crystal & space group & theory & lowest optical phonon at the zone centre (negative if imaginary) [cm⁻¹] \\
\hline
InSbO₂S₂ & No. 65 & PET-MAD-S 1.6 (machine-learned potential) & 84.17 \\